First-principles data

| formula | system | functional | remark | result |
|---|---|---|---|---|
| MgO (magnesia) | missing Mg atom neighboring O-site F, charge +1, spin 1, about Cs symmetry, nucleus: Mg with 6 O at 2.00 to 2.24 Å, 4.8 Å from the atom with the most spin | HSE | HSE06, which gave the structure, may spread the hole too far; the isotropic part lacks core polarization | ²⁵Mg principal hyperfine coupling constant of smallest magnitude 2.11 MHz; intermediate-magnitude principal value of the ²⁵Mg hyperfine tensor 3.23 MHz; principal value of A(²⁵Mg) with the greatest magnitude 3.24 MHz |
| ordinary bond between two As atoms in the near-interface region of Al2O3 on (001)-oriented, As-terminated GaAs | 1.0 Å into the GaAs from interface 1, the upper As-terminated (001) face of GaAs against Al2O3, total charge 0, reaction: among the atoms of As-As + HF, a step that breaks As-H and forms As-H | HISS | one path at one site in one model; a more direct path may be much lower; not checked against measurements | ETS relative to neutral site + HF(g) -0.23 eV |
| Cs adatom on a free-standing 1T-TiS2 monolayer containing a single top-layer S vacancy | - | HSE06+rVV10 on r2SCAN+rVV10 geometries | the same calculation in r2SCAN+rVV10 missed its lab check | E_ads at the most favorable site, referenced to the isolated atom, positive for binding 3.67 eV; transition-state energy for penetration relative to the free atom 2.64 eV; ΔE_min (ref. adatom on pristine sheet) -0.27 eV; saddle-point energy for permeation through the sheet, relative to an adatom on the pristine sheet 6.04 eV |
| clean GaN(10-10) surface after uptake of 4.1 H atoms/nm² | reaction 1/2 H2(g) → H(surface), surface unit cell of 0.99 nm² | (RPA+rSE)@PBEsol//r2SCAN+rVV10 | not checked against measurements | mean reaction energy between zero coverage and this coverage -0.89 eV |
| Si–H bond cleavage in Si(OH)3-H by NH2O⁻ in aqueous solution | 3 additional explicit waters, etchant concentration 1 mol/L, associative mechanism, alternative to the lowest-energy path located | ωB97M-V/C-PCM//B3LYP-D4 | this method missed its lab check | effective activation Gibbs energy at 25 °C (maximum rise above the lowest preceding minimum, reactants included) 65.2 kJ mol⁻¹ |
| AlAs (aluminum arsenide) | missing Al atom neighboring Al-site La, most stable configuration on the diffusion path | r²SCAN | not checked against measurements | P_min (q = -3, EF at VBM), lowest principal value of the elastic dipole tensor Pij (P > 0 for expansion) -3.6 eV; middle of the three eigenvalues of the elastic dipole P, charge state q = -3, Fermi level pinned at the VBM, P > 0 for expansion 9.2 eV; largest principal value of the elastic dipole tensor in charge state -3 with the Fermi level at the VBM (positive for lattice expansion) 10.8 eV |
| amorphous In-Ga-O with In:Ga = 1:2 | Ga atom (bonded to 4 O; 3.84 Å from the defect) at an O vacancy holding one H (charge +1; as H on metal; the missing O was bonded to 3 Ga; nearest metals Ga at 1.6 Å, Ga at 2.8 Å, Ga at 2.9 Å, In at 3.1 Å and Ga at 3.5 Å) | r²SCAN | not checked against measurements; a learned potential made the glass; without the cell's charged background, about 0.2 eV higher per unit of positive charge; with the core hole its sign may differ | Ga 1s BE shift (initial state only) vs. mean Ga BE of the defect-free film -0.27 eV; initial-state Ga 1s core-level binding energy shift relative to the same atom in the defect-free structure -0.09 eV |
| the reaction SiHCl3* → SiCl3* + H* on Si-terminated TaSi2(10-12) precovered with 7.9 Si per nm² | 1.53 nm² cell | optB88-vdW//rev-vdW-DF2 | the same calculation in rev-vdW-DF2 missed its lab check on clean surfaces' barriers | intrinsic activation energy of the surface step, from the adsorbed reactant 0.72 eV; reverse barrier referenced to the products adsorbed separately 0.77 eV; transition-state energy relative to the gas-phase reactant 0.12 eV |